DFT results

- initially bare GaAs(110), after adsorbing 4.4 O per nm², reaction O(g) → O(surface), 1.35 nm² cell: r²SCAN+rVV10 (remark: this method missed its lab check on metals; a rebuilt layer, which a real surface needn't reach) mean reaction energy (from zero up to this coverage) -5.43 eV
- OH-covered m-ZrO2(001) with 7.5 nm⁻² bridge-bonded OH, after one-for-one Cl-for-OH exchange of 7.5 OH nm⁻², reaction OH(surface) + HCl(g) → Cl(surface) + H2O(g), 1.07 nm² cell: HSE06//r²SCAN+rVV10 (remark: not checked against measurements) mean reaction energy (from zero up to this coverage) 0.13 eV, mean reaction energy (from 5.6 per nm² up to this coverage) 0.29 eV
- Ru(10-10) surface carrying 1.1 adsorbed fluorine atoms per nm², with no termination before adsorption, reaction 1/2 F2(g) → F(surface), 0.92 nm² cell: rev-vdW-DF2//r²SCAN+rVV10 (remark: r2SCAN+rVV10 missed its lab check; r2SCAN+rVV10's magnetism here may be an artefact) mean reaction energy (from zero up to this coverage) -3.36 eV
- initially clean Si(111)-(2×2) adatom–rest-atom surface after adsorption of 19.5 F atoms per nm², reaction 1/2 F2(g) → F(surface), 1.53 nm² cell: rev-vdW-DF2//r²SCAN+rVV10 (remark: r2SCAN+rVV10 missed its lab check on metals; a rebuilt layer, which a real surface needn't reach) mean reaction energy (from zero up to this coverage) -4.16 eV, mean reaction energy (from 15.6 per nm² up to this coverage) -3.98 eV
- initially unpassivated GaN(10-10) with chlorine adsorbed to an areal density of 12.2 atoms/nm², reaction HCl(g) → Cl(surface) + 1/2 H2(g), 0.99 nm² cell: r²SCAN+rVV10 (remark: not checked against measurements; a rebuilt layer, which a real surface needn't reach) mean reaction energy (from zero up to this coverage) -0.53 eV
- F-substituted hydroxylated MgO(111) (13.1 bridging OH/nm² before substitution, 1.1 OH/nm² replaced), reaction OH(surface) + HF(g) → F(surface) + H2O(g), 0.92 nm² cell: RPBE//r²SCAN+rVV10 (remark: not checked against measurements) mean reaction energy (from zero up to this coverage) -1.04 eV
- initially bare hexagonal La2O3(0001), after replacing 3.3 O per nm² by 2 Br each, reaction O(surface) + 2 HBr(g) → 2 Br(surface) + H2O(g), 1.20 nm² cell: HSE06//r²SCAN+rVV10 (remark: not checked against measurements; a rebuilt layer, which a real surface needn't reach) mean reaction energy (from zero up to this coverage) -3.04 eV, mean reaction energy (from 1.7 per nm² up to this coverage) -3.40 eV
- Ge(100)-(2×1), with one Cl on each dimer atom, after adsorbing 12.5 O per nm², reaction O(g) → O(surface), 1.28 nm² cell: HSE06//r²SCAN+rVV10 (remark: r2SCAN+rVV10 missed its lab check on metals; a rebuilt layer, which a real surface needn't reach) mean reaction energy (from zero up to this coverage) -5.10 eV
- Ag(100) surface carrying 0.8 adsorbed oxygen atoms per nm², with no termination before adsorption, reaction H2O(g) → O(surface) + H2(g), 1.33 nm² cell: RPBE//r²SCAN+rVV10 (remark: r2SCAN+rVV10 missed its lab check) mean reaction energy (from zero up to this coverage) 2.07 eV
- Au(111) surface carrying 6.9 adsorbed oxygen atoms per nm², with no termination before adsorption, reaction 1/2 O2(g) → O(surface), 0.87 nm² cell: rev-vdW-DF2//r²SCAN+rVV10 (remark: r2SCAN+rVV10 missed its lab check; a rebuilt layer, which a real surface needn't reach) mean reaction energy (from zero up to this coverage) -0.17 eV, mean reaction energy (from 4.6 per nm² up to this coverage) -0.33 eV
- diamond(111), with one H on each top C atom, after replacing 9.1 H per nm² by F, reaction H(surface) + HF(g) → F(surface) + H2(g), 0.88 nm² cell: HSE06//r²SCAN+rVV10 (remark: r2SCAN+rVV10 missed its lab check on metals) mean reaction energy (from zero up to this coverage) 1.03 eV, mean reaction energy (from 4.6 per nm² up to this coverage) 1.19 eV
- Mo(211) surface carrying 12.4 adsorbed nitrogen atoms per nm², with no termination before adsorption, reaction NH3(g) → N(surface) + 3/2 H2(g), 0.97 nm² cell: rev-vdW-DF2//r²SCAN+rVV10 (remark: r2SCAN+rVV10 missed its lab check; a rebuilt layer, which a real surface needn't reach; r2SCAN+rVV10's magnetism here may be an artefact) mean reaction energy (from zero up to this coverage) -0.66 eV
- Pd(111) surface carrying 1.3 adsorbed chlorine atoms per nm², with no termination before adsorption, reaction HCl(g) → Cl(surface) + 1/2 H2(g), 0.79 nm² cell: rev-vdW-DF2//r²SCAN+rVV10 (remark: r2SCAN+rVV10 missed its lab check; its electronic state is in doubt; r2SCAN+rVV10's magnetism here may be an artefact) mean reaction energy (from zero up to this coverage) -0.99 eV
- AlN(10-10):NH2,H (one NH2 per top Al, one H per top N) with 1.1 NH2 nm⁻² → Br, reaction NH2(surface) + HBr(g) → Br(surface) + NH3(g), 0.93 nm² cell: (RPA+rSE)@PBEsol//r²SCAN+rVV10 (remark: not checked against measurements) mean reaction energy (from zero up to this coverage) -0.95 eV
- rearranged form of hydroxylated tetragonal SrTiO3(001), SrO-ended, with OH that bridge two Sr and lattice OH, after replacing 3.3 OH per nm² by F, reaction OH(surface) + HF(g) → F(surface) + H2O(g), 1.21 nm² cell: rev-vdW-DF2//r²SCAN+rVV10 (remark: not checked against measurements) mean reaction energy (from zero up to this coverage) -0.73 eV, mean reaction energy (from 1.7 per nm² up to this coverage) -0.72 eV
- initially unpassivated HfN(100) with fluorine adsorbed to an areal density of 7.4 atoms/nm², reaction 1/2 F2(g) → F(surface), 0.81 nm² cell: RPBE//r²SCAN+rVV10 (remark: not checked against measurements; r2SCAN+rVV10's magnetism here may be an artefact) mean reaction energy (from zero up to this coverage) -4.75 eV, mean reaction energy (from 4.9 per nm² up to this coverage) -4.40 eV
- fluorinated anatase TiO2(001), with 4.7 terminal F per nm², after replacing 0.8 O per nm² by 2 F each, reaction O(surface) + 2 HF(g) → 2 F(surface) + H2O(g), 1.28 nm² cell: rev-vdW-DF2//r²SCAN+rVV10 (remark: not checked against measurements; a rebuilt layer, which a real surface needn't reach) mean reaction energy (from zero up to this coverage) -1.29 eV
- HF/hydroxylated β-Ga2O3(010) (HF coverage 5.8 nm⁻², initial terminal OH 5.8 nm⁻², initial bridging OH 5.8 nm⁻²), reaction HF(g) → HF(surface, split or whole), 1.37 nm² cell: HSE06//r²SCAN+rVV10 (remark: not checked against measurements; the starting surface has a lower form) mean reaction energy (from zero up to this coverage) -1.02 eV, mean reaction energy (from 4.4 per nm² up to this coverage) -0.90 eV
- initially bare α-Al2O3(1-102), after replacing 12.3 O per nm² by S, reaction O(surface) + H2S(g) → S(surface) + H2O(g), 1.22 nm² cell: rev-vdW-DF2//r²SCAN+rVV10 (remark: not checked against measurements; a rebuilt layer, which a real surface needn't reach) mean reaction energy (from zero up to this coverage) 0.74 eV, mean reaction energy (from 8.2 per nm² up to this coverage) 0.84 eV
- Rh(100) surface carrying 13.9 adsorbed iodine atoms per nm², with no termination before adsorption, reaction I(g) → I(surface), 1.15 nm² cell: RPBE//r²SCAN+rVV10 (remark: r2SCAN+rVV10 missed its lab check; a rebuilt layer, which a real surface needn't reach; r2SCAN+rVV10's magnetism here may be an artefact) mean reaction energy (from zero up to this coverage) -1.64 eV
- hydroxylated bixbyite Y2O3(111) (3.1 bridging OH nm⁻²) after exchange of 3.1 OH nm⁻² for Br, reaction OH(surface) + HBr(g) → Br(surface) + H2O(g), 1.94 nm² cell: HSE06//r²SCAN+rVV10 (remark: not checked against measurements) mean reaction energy (from zero up to this coverage) -0.75 eV, mean reaction energy (from 2.1 per nm² up to this coverage) -0.23 eV
- initially unpassivated ZrN(100) with bromine adsorbed to an areal density of 4.8 atoms/nm², reaction Br(g) → Br(surface), 0.84 nm² cell: RPBE//r²SCAN+rVV10 (remark: not checked against measurements) mean reaction energy (from zero up to this coverage) -3.38 eV
- initially bare rutile-phase SnO2(110) with O replaced by F (2 F per O) at an areal density of 4.7 O nm⁻², reaction O(surface) + 2 HF(g) → 2 F(surface) + H2O(g), 1.29 nm² cell: HSE06//r²SCAN+rVV10 (remark: not checked against measurements; sensitive to the slab's thickness) mean reaction energy (from zero up to this coverage) -1.54 eV, mean reaction energy (from 3.1 per nm² up to this coverage) -1.15 eV
- Cu2O(111) slab with 2.4 HCl per nm² adsorbed on its originally bare surface, reaction HCl(g) → HCl(surface, split or whole), 1.24 nm² cell: RPBE//r²SCAN+rVV10 (remark: not checked against measurements; a rebuilt layer, which a real surface needn't reach) mean reaction energy (from zero up to this coverage) -1.46 eV, mean reaction energy (from 0.8 per nm² up to this coverage) -1.21 eV